With r²SCAN, we obtain for YSc4Se5 (#71) a K0 of 87 GPa.
With r2SCAN+rVV10, we obtain for Ag2AsSe3 (#44) a K0 of 44 GPa.
Calculations on NbIr8 (#139) with r²SCAN yield a K0 of 355 GPa.
With r²SCAN, we obtain for ThNiSi (#109) a K0 of 128 GPa.
Calculations on SrIr2SnSb (#129) with r²SCAN yield a K0 of 121 GPa.
Calculations on Co2Sn3Se3 (R-3) with r²SCAN yield a K0 of 91 GPa.
Calculations on CaLaPd6 (#187) with r²SCAN yield a K0 of 107 GPa.
Calculations on C2H7ClN4O4S (#2) with r2SCAN+rVV10 yield a K0 of 18 GPa.
With r²SCAN, we obtain for MnGa2Al6 (#189) a K0 of 86 GPa.
Calculations on C12H12CoN10O10S2 (P-1) with r2SCAN+rVV10 yield a K0 of 18 GPa.
Calculations on KMnSb (P4/nmm) with r2SCAN+rVV10 yield a K0 of 28 GPa.
With r²SCAN, we obtain for CaPd2Ga (#194) a K0 of 66 GPa.